Computed values

According to r2SCAN+rVV10, PtGa2Cl8 (C2/m, No. 12) has a distance to the next valence band of 0.00 eV.

At the r²SCAN level, NaTl2SbO6 (R3, No. 146) shows a distance to the next valence band of 0.00 eV.

According to r²SCAN, Li2CuCl3 (Imm2) has a distance to the next valence band of 0.13 eV.

At the r2SCAN+rVV10 level, Ca2Sb2S5 (P2_1/c, No. 14) shows a distance to the next valence band of 0.00 eV.

At the r²SCAN level, Lu2ZnO4 (Fd-3m, No. 227) shows a distance to the next valence band of 0.00 eV.

At the r²SCAN level, ZnGa2Se2S2 (P1) shows a distance to the next valence band of 0.05 eV.

According to r2SCAN+rVV10, Mg2AtBr3 (P-3m1, No. 164) has a distance to the next valence band of 0.00 eV.

At the r²SCAN level, Cd4B6O13 (I-43m, No. 217) shows a distance to the next valence band of 0.00 eV.

At the r²SCAN level, cesium hexafluorobromate(V) (R-3, No. 148) shows a distance to the next valence band of 1.52 eV.

At the r²SCAN level, KAlTiO4 (P31c, No. 159) shows a distance to the next valence band of 0.00 eV.

At the r2SCAN+rVV10 level, RbAlBr4 (Pnma, No. 62) shows a distance to the next valence band of 0.00 eV.

At the r2SCAN+rVV10 level, BaYCuTe3 (P2_1/m, No. 11) shows a distance to the next valence band of 0.09 eV.

At the r²SCAN level, MgSiTeO6 (P-31c, No. 163) shows a distance to the next valence band of 0.00 eV.

According to r²SCAN, In2O3 (R-3) has a distance to the next valence band of 0.00 eV.

At the r2SCAN+rVV10 level, C17H9Cl2NO3Zn (P-1, No. 2) shows a distance to the next valence band of 0.07 eV.

According to r2SCAN+rVV10, C7H13Cl3HgN2 (Cc, No. 9) has a distance to the next valence band of 0.14 eV.